Simulation summary

4H-silicon carbide in P6₃mc, Sc_Si–Si_C complex, 4H polytype, charge 0, spin 1/2, on the quasi-cubic site of C and the quasi-cubic site of Si, about C3v symmetry, nucleus: Sc with 4 C at 2.07 to 2.28 Å and 4 Si at 2.53 to 2.63 Å, part of the defect, 2.53 Å from the atom with the most spin by HSE06 → Voronoi atomic spin population ρ 0.169 electrons, local s-channel spin population (PAW-sphere projection) 0.004 electrons, integrated p spin density inside the atomic PAW sphere 0.026 electrons, d-orbital spin population in the atom's PAW sphere 0.128 electrons
monoclinic hafnium oxide in P2₁/c, Lu_Hf–S_O complex, charge 0, spin 1/2, on the O site with 3 Hf at a mean 2.08 Å, about C1 symmetry, nucleus: Hf with 6 O at 2.07 to 2.19 Å and 1 S at 2.46 Å, 2.46 Å from the atom with the most spin by DD-PBE0 on HSE06 geometries (remark: this charge is never the stable one) → Voronoi atomic spin population ρ -0.001 electrons